First-principles data

With transition-state theory on rev-vdW-DF2//r2SCAN+rVV10, we obtain for the reaction O-H* + Ru(dmpd)2 → O-Ru(dmpd)* + Hdmpd (Ru(dmpd)2 = bis(2,4-dimethylpentadienyl)ruthenium) at a full inhibitor layer of acetic acid (bound by AcOH + OH* → C2H3O2* + H2O; 3.4 per nm²), less one molecule per cell, on a-SiO2 (4.1 OH/nm²) (10 Pa gas pressure, 1.45 nm² cell) (remark: not checked against measurements; a lower path may exist; a spectator ligand has slipped on or left its metal; an unconfirmed saddle; one patch of a glass that a learned potential made; the slab has a lower form; with estimated vibrations) a common logarithm of the forward reaction rate coefficient (per second, from the adsorbed state) at 250 °C of -6.5.